Simulation summary

formula & symmetry & case & functional & remark & ⁶⁹Ga isotropic hyperfine coupling [MHz] & axial hyperfine coupling constant b of ⁶⁹Ga (with A∥ = a + 2b) [MHz] \\
\hline
ZnGaInO4 & P2/m, no. 10 & Se substitutional on O (SeO), Ga and Zn ordered in rows, charge +1, spin 1/2, on the O site with 2 Ga and 2 Zn at a mean 2.03 Å, about Cs symmetry, nucleus: Ga with 3 O at 1.81 to 1.88 Å and 1 Se at 2.33 Å, 2.33 Å from the atom with the most spin, mean of 2 alike & r2SCAN on HSE06 geometries & this charge is never the stable one; the isotropic part lacks core polarization; in a test radical the isotropic part was over 25% off the all-electron value & -37.0 & -1.38 \\
wurtzite GaN & P63mc & vacancy of Ga, charge 0, spin 3/2, about C3v symmetry, nucleus: Ga with 4 N at 1.94 to 1.96 Å, 4.93 Å from the atom with the most spin & r2SCAN on HSE06 geometries & the isotropic part lacks core polarization; in a test radical the isotropic part was over 25% off the all-electron value & -3.40 & -0.07 \\